## tetragonal BaCuMg (P4/nmm)
DFT-LDA results
D(E) averaged from about 0.2 eV below to about 0.2 eV above E_F: 0.773 states/eV per atom

## tetragonal AuCa2Pd (P4/mmm)
optPBE-vdW results
D(E) averaged from about 0.2 eV below to about 0.2 eV above E_F: 0.452 states/eV per atom
Fermi-surface average of v_F: 6.607 10⁵ m/s

## tetragonal IrO2 (P4_2/mnm), +2% axial strain in the [100] direction
HSE06 hybrid DFT results
D(E) averaged from about 0.2 eV below to about 0.2 eV above E_F: 0.378 states/eV per atom
strain energy E_s: 1.687 meV atom⁻¹
stress along the uniaxial loading direction (positive for tension): 2.650 GPa

## cubic OZr4 (Pm-3m)
HSE06 hybrid DFT results
D(E) averaged from about 0.2 eV below to about 0.2 eV above E_F: 0.568 states/eV per atom

## cubic CSc3Zn (Pm-3m)
r2SCAN meta-GGA results
remark: doubtful: the average over energy may be far from the value at the Fermi level itself, and can even change the other way
D(E) averaged from about 0.2 eV below to about 0.2 eV above E_F: 1.188 states/eV per atom

## tetragonal Cu2ScZr (P4mm)
MS-B86bl results
D(E) averaged from about 0.2 eV below to about 0.2 eV above E_F: 0.923 states/eV per atom
Fermi-surface average of v_F: 2.709 10⁵ m/s

## hexagonal C2GeSTi4 (P-6m2)
r²SCAN+rVV10 results
D(E) averaged from about 0.2 eV below to about 0.2 eV above E_F: 0.386 states/eV per atom

## tetragonal AuZr3 (P4/mmm), lattice fixed to that of Nb3Au
optB88-vdW results
D(E) averaged from about 0.2 eV below to about 0.2 eV above E_F: 1.150 states/eV per atom
Fermi-surface average of v_F: 3.350 10⁵ m/s